r²SCAN with HSE06 band edges predicts that antisite Li on the Nb sublattice (Li_Nb) in Li8Nb2O9 (P-1) (site multiplicity 2, Wyckoff letter i, coordinates 0.14, 0.12, 0.86) (remark: further charges may be stable) has a trap level Et − Ev (+/0) of 1.12 eV, a trap depth Ec − Et (+/0) of 3.82 eV, a trap level Et − Ev (0/−) of 2.10 eV, a trap depth Ec − Et (0/−) of 2.84 eV, a trap level Et − Ev (−/2−) of 2.37 eV and a trap depth Ec − Et (−/2−) of 2.57 eV. HSE06 predicts that a S atom occupying an O lattice site (S_O) in Dy(IO3)3 (dysprosium iodate) (P21/c) (Wyck. 4e, frac. coords [0.37, 0.66, 0.05]) (remark: 4f levels left out) has a trap level Et − Ev (4+/3+) of 1.46 eV, a trap depth Ec − Et (4+/3+) of 3.45 eV, a trap level Et − Ev (3+/2+) of 1.47 eV, a trap depth Ec − Et (3+/2+) of 3.44 eV, a trap level Et − Ev (2+/0) of 1.63 eV and a trap depth Ec − Et (2+/0) of 3.27 eV. DD-RSH-CAM gives interstitial Mg in BaMgF4 (Cmc21) (remark: further charges may be stable) a trap level Et − Ev (2+/0) of 11.20 eV and a trap depth Ec − Et (2+/0) of 2.03 eV. DD-RSH-CAM gives an O vacancy (V_O) in Sn2O3 (tin sesquioxide) (R-3) (remark: further charges may be stable) a trap level Et − Ev (2−/3−) of 3.75 eV and a trap depth Ec − Et (2−/3−) of 0.14 eV. HSE06 gives interstitial H (H_i) in sulvanite-type copper tantalum telluride a trap level Et − Ev (+/0) of 0.55 eV, a trap depth Ec − Et (+/0) of 1.17 eV, a trap level Et − Ev (0/−) of 0.77 eV and a trap depth Ec − Et (0/−) of 0.95 eV. HSE06 predicts that Ge on Al's site in α-Al2O3 (R-3c) (remark: some electrons of Ge_Al(-3) may be the host's own) has a trap level Et − Ev (−/3−) of 7.79 eV and a trap depth Ec − Et (−/3−) of 0.31 eV. HSE06 gives C on O's site in yavapaiite-type BaGe(PO4)2 (C2/m) (site 8j at 0.02 0.25 0.32) (remark: further charges may be stable) a trap level Et − Ev (4+/2+) of 1.34 eV, a trap depth Ec − Et (4+/2+) of 5.20 eV, a trap level Et − Ev (2+/0) of 2.97 eV, a trap depth Ec − Et (2+/0) of 3.57 eV, a trap level Et − Ev (0/−) of 3.57 eV and a trap depth Ec − Et (0/−) of 2.97 eV. r²SCAN with HSE06 band edges predicts that Ni on In's site in In2TiO5 (Pnma) (site 4c at 0.17 0.25 0.74) has a trap level Et − Ev (+/0) of 1.41 eV, a trap depth Ec − Et (+/0) of 2.28 eV, a trap level Et − Ev (0/−) of 1.75 eV and a trap depth Ec − Et (0/−) of 1.95 eV.